| crystal | space group | case | experiment | functional | remark | result |
|---|---|---|---|---|---|---|
| Ta₂W₃Pb | Cmmm, No. 65 | - | - | r²SCAN | - | mean density of states in a window of roughly ±0.2 eV centred on E_F 0.545 states/eV per atom |
| UFe₄Si₄ | I4/m, No. 87 | biaxially strained by +1.2% in the (001) plane | - | GGA-PBEsol | not the ground state | mean density of states in a window of roughly ±0.2 eV centred on E_F 1.202 states/eV per atom; spin polarization around the Fermi energy 49.27 %; largest atomic spin magnetic moment 1.773 μ_B; strain energy E_s 2.791 meV per atom; ⟨σ_∥⟩ (tension positive) 2.757 GPa |
| InAl₄N₂As₃ | R3m, No. 160 | keeping the InGa₄N₂As₃ lattice | - | r²SCAN | - | mean density of states in a window of roughly ±0.2 eV centred on E_F 0.065 states/eV per atom |
| Ga₂B₂N₃As | R3m, No. 160 | keeping the Ga₂B₂N₃P lattice | - | GGA-PBEsol | - | mean density of states in a window of roughly ±0.2 eV centred on E_F 0.039 states/eV per atom |
| Sc₃Zn₄Si₂ | P6̄2m, No. 189 | - | - | WC+SOC | - | mean density of states in a window of roughly ±0.2 eV centred on E_F 0.372 states/eV per atom |
| MgZrNi | P6̄2m, No. 189 | - | - | DFT-LDA | - | mean density of states in a window of roughly ±0.2 eV centred on E_F 0.806 states/eV per atom |
| NbMoCo₃Al₃ | Pmm2, No. 25 | - | - | GGA-PBEsol | - | mean density of states in a window of roughly ±0.2 eV centred on E_F 0.925 states/eV per atom; spin polarization around the Fermi energy -21.58 %; largest atomic spin magnetic moment 1.041 μ_B |
| RuPt₄NiSi₄ | Amm2, No. 38 | keeping the RuPt₄NiGe₄ lattice | - | GGA-PBEsol | - | mean density of states in a window of roughly ±0.2 eV centred on E_F 0.498 states/eV per atom; VRH shear modulus G 54.75 GPa; isotropic Young's modulus in the Voigt–Reuss–Hill (VRH) scheme 146.4 GPa; isotropic Poisson ratio (VRH) 0.337; aggregate compressional wave velocity V_P 4.402 km/s; isotropic aggregate V_S 2.183 km/s |
| Nb₂MoS₄Se₂ | P6̄m2, No. 187 | - | - | rev-vdW-DF2 | - | mean density of states in a window of roughly ±0.2 eV centred on E_F 0.674 states/eV per atom |
| Ta₈Li | I4/mmm, No. 139 | - | - | r²SCAN | - | mean density of states in a window of roughly ±0.2 eV centred on E_F 1.006 states/eV per atom |
| cubic perovskite SrFeO3 | Pm-3m | - | ordered moment = 2.7 μB (cubic perovskite, for Fe, 77 K, stoichiometric, helical order) | GGA-PBEsol | - | mean density of states in a window of roughly ±0.2 eV centred on E_F 0.226 states/eV per atom; spin polarization around the Fermi energy -30.24 %; largest atomic spin magnetic moment 2.780 μ_B |
| HfTiZr₄Sn₄ | P4/m, No. 83 | - | - | HSE | - | mean density of states in a window of roughly ±0.2 eV centred on E_F 0.621 states/eV per atom |